{"formula": "stack of two oppositely oriented PtS2 monolayers halfway between the AbC AcB and AbC BaC arrangements", "case": "stacking sequence read from the bottom up, capital letters denote anions", "xc": "r2SCAN+rVV10", "remark": "not checked against measurements", "relative energy ΔE (reference: AbC AcB stacking) [meV per unit cell]": 22.38, "van der Waals gap (distance between facing atomic planes) [Å]": 3.061}
{"formula": "stack of two oppositely oriented HfS2 monolayers halfway between the AbC AcB and AbC BaC arrangements", "case": "ε_biaxial = -2%, registry given bottom first, anions in caps", "xc": "HSE06-D3(BJ) on r2SCAN+rVV10 geometries", "remark": "not checked against measurements; sensitive to the layer spacing, which this method didn't relax", "relative energy ΔE (reference: AbC AcB stacking) [meV per unit cell]": 16.27}